With r²SCAN+rVV10, we obtain for the etch step (*GeH)(*Si)2Si(OH) + HF(g) + H2O(g) → (*GeH)(*Si)SiF(OH) + *SiH + H2O(g) (HF breaking the Si-Si back bond, with H2O as the proton's relay) on Si0.5Ge0.5(100) fully covered by OH–Si–Ge–H dimers, with the adsorbates on alternating sides of the row (Si site with initial bond lengths Si–O 1.66 Å, Si–Si 2.35 and 2.36 Å, Si–Ge 2.47 Å, cleavage of the 2.35 Å bond, 1.22 nm² surface cell) (remark: one random arrangement of the alloy) a zero-point correction ΔE_ZPE to the adsorption energy of the co-adsorbed reactant pair of 0.19 eV. With r²SCAN+rVV10, we obtain for the etch step (*N)2(*NH)Si(NH2) + HF(g) + HF(g) → (*N)2SiF(NH2)···*NH2 + HF(g) (HF adding across the Si-N back bond (to *NH), with a second HF as the proton's relay) on amorphous Si3N4 with 4.3 NH2 and 4.3 NH per nm² (at the Si that starts bonded to N at 1.71, N at 1.71, N at 1.81 and N at 1.85 Å, 1.16 nm² cell) (remark: a proton is already shared or passed in the adsorbed state; one patch of a glass that a learned potential made; one site of one small amorphous model; the surface is metastable, as it has a lower form) a zero-point correction ΔE_ZPE to the adsorption energy of the co-adsorbed reactant pair of 0.19 eV.